Computed values

Calculations on cubic CaH₆IrNa (space group F4̄3m, No. 216) (absolute temperature 300 K) with r2SCAN meta-GGA yield a heat capacity weighted anharmonic linewidth percent of frequency of 1.2.
With r2SCAN meta-GGA, we obtain for monoclinic O₃SSr (space group P2₁/m, No. 11) (absolute temperature 600 K) a heat capacity weighted anharmonic linewidth percent of frequency of 4.9.
With r2SCAN meta-GGA, we obtain for Na3Mg(CO3)2Cl (space group Fd-3) (at 300 K) a heat capacity weighted anharmonic linewidth percent of frequency of 3.1.
With r2SCAN meta-GGA, we obtain for tetragonal O₈Rb₃Ta (space group I4̄2m, No. 121) (absolute temperature 300 K) a heat capacity weighted anharmonic linewidth percent of frequency of 5.7.
With r2SCAN meta-GGA, we obtain for triclinic LaO₂ (space group P1̄, No. 2) (absolute temperature 300 K) a heat capacity weighted anharmonic linewidth percent of frequency of 3.6.
Calculations on monoclinic CeH₂CP₂O₆ (space group C2/m, No. 12) (absolute temperature 600 K) with r2SCAN+U yield a heat capacity weighted anharmonic linewidth percent of frequency of 3.3.
Calculations on Na2HPO3 (space group P21/c) (at 300 K) with r2SCAN meta-GGA yield a heat capacity weighted anharmonic linewidth percent of frequency of 3.3.
Calculations on orthorhombic C₄H₄CdN₁₀ (space group Pbcn, No. 60) (absolute temperature 300 K) with r2SCAN+rVV10 yield a heat capacity weighted anharmonic linewidth percent of frequency of 2.5.
With r2SCAN meta-GGA, we obtain for triclinic Ca₂P₂O₇·2H₂O (space group P1̄, No. 2) (absolute temperature 300 K) a heat capacity weighted anharmonic linewidth percent of frequency of 3.0.
Calculations on cubic Ca₂H₆Os (space group Fm3̄m, No. 225) (absolute temperature 300 K) with r2SCAN meta-GGA yield a heat capacity weighted anharmonic linewidth percent of frequency of 0.99.
Calculations on NASICON-type O₁₂P₃Ti₂Tl (absolute temperature 300 K) with r2SCAN meta-GGA yield a heat capacity weighted anharmonic linewidth percent of frequency of 2.8.
Calculations on tetragonal Mo₂NdO₈Tl (space group P4/nnc, No. 126) (absolute temperature 300 K) with r2SCAN meta-GGA yield a heat capacity weighted anharmonic linewidth percent of frequency of 3.5.
Calculations on monoclinic ClCo₂H₃O₃ (space group C2/m, No. 12) (absolute temperature 300 K) with r2SCAN+U yield a heat capacity weighted anharmonic linewidth percent of frequency of 2.3.
Calculations on orthorhombic O₅PRbV (space group P2₁2₁2₁, No. 19) (absolute temperature 600 K) with r2SCAN+U yield a heat capacity weighted anharmonic linewidth percent of frequency of 4.4.
Calculations on orthorhombic KO₆SV (space group P2₁2₁2₁, No. 19) (absolute temperature 300 K) with r2SCAN meta-GGA yield a heat capacity weighted anharmonic linewidth percent of frequency of 3.8.
With r2SCAN meta-GGA, we obtain for Na4Ga3Ge3O12(BH4) (space group P-43n) (at 300 K) a heat capacity weighted anharmonic linewidth percent of frequency of 4.5.